Calculated properties

Mo2SSe2Te, Sb_Se (site 2 of 2) in a sheet, 1 in 12
functional: DFT (r2SCAN)
ΔE_sub: 2.0 eV

ScTa5Nb10C8 (No. 156), middle pair
functional: hybrid DFT (HSE06)
remark: doubtful: it includes the strain energy of another functional's geometry
pair binding energy (negative = bound): 0.041 eV